Computed values

When Pt$_3$PdCoNiSi$_6$ (Pm) is calculated with optB86b-vdW (remark: doubtful: it includes the strain energy of another functional's geometry), the enthalpy of mixing ΔH$_{mix}$ from the Pmm2 end members Pt$_3$PdNi$_2$Si$_6$ and Pt$_3$PdCo$_2$Si$_6$ is -17.16 meV atom⁻¹.